DFT results

[LAK on r²SCAN geometries] amorphous phase of InGaZnO4 (270 K/ps quench), O atom (bonded to 3 Ga; 2.92 Å from the defect) at an O vacancy (charge +2; the missing O was bonded to 1 In, 2 Ga and 1 Zn; nearest metals Ga at 2.1 Å, In at 2.2 Å, Ga at 2.3 Å, Zn at 2.4 Å and Ga at 3.6 Å) (remark: such values missed their lab check; a learned potential made the glass): quadrupole coupling C_Q of ¹⁷O = 5.66 MHz